| Formula | Method | Log10 of the holes per cm³ | Log10 of the compensating charge per cm³ | Supersaturation [eV] |
|---|---|---|---|---|
| hexagonal 4H-SiC with Al at a doping level of 10^18.95 cm⁻³ (growth conditions: 1900 °C, anion share 1) | r2SCAN | 18.21 | 12.83 | -1.18 |